DFT results

| Crystal | Symmetry | System | Functional | Remark | Result |
|---|---|---|---|---|---|
| Ca$_{2}$HfGeO$_{6}$ | P2$_{1}$/c, no. 14 | - | a learned potential, on a structure that the potential relaxed and DFT didn't | - | volume by a learned potential, on a structure that it relaxed and DFT didn't 11.42 Å³ per atom; formation energy by a learned potential, on a structure that it relaxed and DFT didn't -3.192 eV per atom; energy above rivals by a learned potential, on a structure that it relaxed and DFT didn't 34 meV per atom |
| Mg$_{2}$Si (110) [Fm$\bar{3}$m]/YNiSb (110) [F$\bar{4}$3m] heterojunction | - | - | r²SCAN+rVV10 with HSE06 band edges | - | valence offset (film less substrate) -0.341 eV; conduction offset (film less substrate) -0.204 eV |
| SnO$_{2}$ (100) [P4$_{2}$/mnm]/SnSe$_{2}$ (0001) [P$\bar{3}$m1] heterojunction | - | - | r²SCAN+rVV10 with HSE06 band edges | - | valence offset (film less substrate) -2.05 eV; conduction offset (film less substrate) -0.470 eV |
| In$_{0.375}$Ga$_{0.625}$As$_{0.8125}$Sb$_{0.1875}$/Al$_{0.5}$Ga$_{0.5}$As$_{0.125}$Sb$_{0.875}$, (001) orientation, at the in-plane lattice constant of InP | - | - | HSE06 + spin-orbit coupling | - | electron barrier from the first layer into the second 0.854 eV; hole barrier from the first layer into the second -0.340 eV; calculated first layer's gap 0.505 eV; calculated second layer's gap 1.02 eV |
| SrO (100) [Fm$\bar{3}$m]/Rb$_{2}$TeCl$_{6}$ (111) [Fm$\bar{3}$m] heterojunction, lattice match 2 | - | - | r²SCAN+rVV10 with HSE06 band edges | - | valence offset (film less substrate) 1.51 eV; conduction offset (film less substrate) 3.21 eV |
| Ag (100) [Fm$\bar{3}$m] on top of RuAl (100) [Pm$\bar{3}$m], lattice match 3 | - | - | r²SCAN+rVV10 | - | work of separation 3.68 J/m²; shortest distance across 2.83 Å; contact potential -0.0355 eV |
| Fm-3m Co2MnSi(110) on R-3m B6As(01-12) | - | - | r²SCAN+rVV10 | - | shortest distance across 2.03 Å; interface dipole 0.229 eV |
| KF (100) [Fm$\bar{3}$m]/Rb$_{2}$PbCl$_{6}$ (100) [Fm$\bar{3}$m] heterojunction | - | - | r²SCAN+rVV10 with HSE06 band edges | - | valence offset (film less substrate) -0.847 eV; conduction offset (film less substrate) 5.28 eV |
| I4/mmm In(001) on Fm-3m Cs2ZrCl6(100) | - | - | r²SCAN+rVV10 | this method failed a lab check: work of separation | work of separation 0.166 J/m² |
| TaPtBe | Pnma | - | r²SCAN | - | volume 13 Å³ per atom |
| NiSi$_{2}$ (110)/MoTe$_{2}$ monolayer contact | - | - | r²SCAN+rVV10 | - | unrelaxed work of separation 0.397 J/m²; spacing 3.41 Å; work function of the contact 4.84 eV; change of vacuum level on adding the sheet -0.332 eV |
| MgF$_{2}$ (101) [P4$_{2}$/mnm] on top of NbBO$_{4}$ (110) [I4$_{1}$/amd] | - | - | r²SCAN+rVV10 | - | work of separation 1.47 J/m²; shortest distance across 1.95 Å |
| Be on BeTe(001) | - | - | r²SCAN with HSE06 band edges | this method failed a lab check: a barrier's change between two contacts on one III–V crystal; this method failed a lab check: a barrier's change between two nitrides or other such compounds on Si or Ge | electron barrier 1.49 eV; hole barrier 0.922 eV |
| LaBN$_{2}$ | R$\bar{3}$c, no. 167 | - | r²SCAN | - | calculated band gap 2.4 eV |
| CaF$_{2}$ (110) [Fm$\bar{3}$m]/XeF$_{2}$ (110) [I4/mmm] heterojunction | - | - | r²SCAN+rVV10 with HSE06 band edges | - | valence offset (film less substrate) -0.623 eV; conduction offset (film less substrate) 4.99 eV |
| ZrNi$_{2}$RuBe$_{2}$ (201) | Cmmm, no. 65 | no spin | r²SCAN | - | work function 4.3 eV |
| Zr$_{2}$Si (101) [I4/mcm] on top of Xe (100) [Fm$\bar{3}$m] | - | - | r²SCAN+rVV10 | this method failed a lab check: work of separation | work of separation 0.236 J/m² |
| MgPSe$_{3}$ (0001) [R$\bar{3}$]/SnTe (100) [Fm$\bar{3}$m] heterojunction | - | - | r²SCAN+rVV10 with HSE06 band edges | - | valence offset (film less substrate) -2.42 eV; conduction offset (film less substrate) 0.327 eV |
| ZnGa$_{2}$O$_{4}$ (100) [Fd$\bar{3}$m] on top of MgGeP$_{2}$ (001) [I$\bar{4}$2d] | - | - | r²SCAN+rVV10 | - | shortest distance across 1.83 Å |
| ZnSe/AlP on GaAs0.34P0.66(110) | - | - | HSE06 + spin-orbit coupling | this method failed a lab check: barrier for electrons | electron barrier from the first layer into the second -0.279 eV |
| K3W4O12 | Im-3m | - | r²SCAN | - | volume 12 Å³ per atom |
| Pnma CaTiO3(001) on F-43m BeTe(110) | - | - | r²SCAN+rVV10 with HSE06 band edges | - | valence offset (film less substrate) -3.66 eV; conduction offset (film less substrate) -2.12 eV |
| R-3m KLaO2(0001) on Ama2 Sr2SnS4(010) | - | - | r²SCAN+rVV10 with HSE06 band edges | - | valence offset (film less substrate) 0.718 eV; conduction offset (film less substrate) 2.26 eV |
| Zr$_{2}$Ti$_{2}$Cu$_{2}$O | I4/mmm, no. 139 | - | r²SCAN | - | density 6.45 g/cm³; energy above competing phases 89 meV/atom; cohesive energy 5.37 eV/atom; states at Fermi level 0.87 per eV per atom |